{"compound": "cadmium monoxide (CdO)", "space_group": "Fm-3m", "method": "PBE", "computed gap between the highest occupied and lowest unoccupied levels [eV]": 0.000}
{"compound": "Al5GaSb6", "space_group": "Pm", "system": "neutral missing antimony atom (site 6 of 6), supercell size: 24 atoms", "method": "PBEsol", "computed gap between the highest occupied and lowest unoccupied levels [eV]": 0.000}
{"compound": "GaInAs2", "space_group": "P3m1", "system": "Cd substituting for In (site 1 of 2), 1 in 8", "method": "PBE", "computed gap between the highest occupied and lowest unoccupied levels [eV]": 0.000}
{"compound": "Al2Ga2InAs5", "space_group": "R3m", "system": "gallium-site silicon (site 1 of 2), 25% Si-doped", "method": "SCAN", "computed gap between the highest occupied and lowest unoccupied levels [eV]": 0.000}
{"compound": "Sn2Ti2S7Se", "space_group": "P3m1", "system": "tin-site aluminum (site 2 of 2), 1-in-6 replacement", "method": "PBE", "remark": "doubtful: the moment doesn't fit the electron count, so bands are partly filled on this k-mesh", "computed gap between the highest occupied and lowest unoccupied levels [eV]": 0.000}
{"compound": "TlAlPAs", "space_group": "P3m1", "system": "Sn substituting for As (next to 1 Al and 3 Tl), 12.5% Sn", "method": "HSE06", "computed gap between the highest occupied and lowest unoccupied levels [eV]": 0.000}
{"compound": "Al5PAs3Sb", "space_group": "Cm", "system": "neutral As vacancy (site 1 of 3), 30-atom cell", "method": "PBE+D3(BJ)", "computed gap between the highest occupied and lowest unoccupied levels [eV]": 0.000}
{"compound": "GaAlAs2", "space_group": "P3m1", "system": "Cd substituting for Ga (site 3 of 3), 1 in 9", "method": "PBE", "computed gap between the highest occupied and lowest unoccupied levels [eV]": 0.000}
{"compound": "In4SbP3", "space_group": "P-43m", "system": "phosphorus-site nitrogen, 1-in-12 replacement", "method": "PBE0", "remark": "doubtful: the run may have ended in a false, metastable or unconverged electronic or spin state", "computed gap between the highest occupied and lowest unoccupied levels [eV]": 0.157}
{"compound": "Cd3HgSTe3", "space_group": "Pm", "system": "Sb substituting for Te (site 2 of 3), 1 in 12", "method": "PBEsol", "remark": "doubtful: the moment doesn't fit the electron count, so bands are partly filled on this k-mesh", "computed gap between the highest occupied and lowest unoccupied levels [eV]": 0.000}
{"compound": "GeSi2", "space_group": "Imm2", "system": "neutral missing germanium atom, supercell size: 30 atoms", "method": "SCAN", "computed gap between the highest occupied and lowest unoccupied levels [eV]": 0.000}
{"compound": "Mo3InSe3", "space_group": "P63/m", "method": "PBE", "computed gap between the highest occupied and lowest unoccupied levels [eV]": 0.000}
{"compound": "chalcopyrite AgInSe2", "space_group": "I-42d", "system": "Zn substituting for Ag, 12.5% Zn", "method": "PBEsol", "computed gap between the highest occupied and lowest unoccupied levels [eV]": 0.000}
{"compound": "MoW3Se5Te3", "space_group": "P3m1", "system": "neutral tellurium-on-tungsten antisite (site 2 of 3), supercell size: 36 atoms", "method": "optB88-vdW", "computed gap between the highest occupied and lowest unoccupied levels [eV]": 0.000}
{"compound": "Al3P2As", "space_group": "P3m1", "system": "neutral P-on-Al antisite (next to 4 P), 24-atom cell", "method": "PBE+D3", "computed gap between the highest occupied and lowest unoccupied levels [eV]": 0.000}
{"compound": "SiSn", "space_group": "Imm2", "system": "tin-site bismuth (site 3 of 3), 6.67% Bi doping, -1.2% biaxial strain in the (001) plane", "method": "RPBE", "computed gap between the highest occupied and lowest unoccupied levels [eV]": 0.000}